Calculated properties

Task: estimate the r²SCAN+rVV10 result for GeSi3C3Sn (P3m1) (remark: doubtful: it includes the strain energy of another functional's geometry).
Answer: energy of formation 0.35 eV/atom